4H-SiC, Si-site vanadium, 4H polytype, quasi-cubic (k) Si site, charge +1, no free-carrier scattering, 1e20 defects/cm³, averaged over directions
functional: PBEsol (partly with r2SCAN force constants) + T-matrix and Boltzmann transport
remark: the same calculation in r2SCAN missed its lab check on dopants that give free carriers; the defect's scattering is probably a little low; from a small supercell, whose images affect the defect strongly
reduction in lattice thermal conductivity at 300 K: 45 %
extra thermal resistivity at T = 300 K: 1.9 m K/kW